Calculated properties

CuNiSn4 [P4/mmm] | HSE12s | elastic modulus C33 118.2 GPa | elastic modulus C44 20.82 GPa | Poisson's ratio (Voigt–Reuss–Hill average) 0.378 | polycrystalline longitudinal elastic wave velocity vl 3.665 km s⁻¹ | transverse acoustic velocity vT in polycrystalline form 1.625 km s⁻¹ | elastic Debye temperature θD 197.5 K
ZrTa3Si2 [Fmm2] | DFT (PBEsol) | formation energy -0.6 eV per atom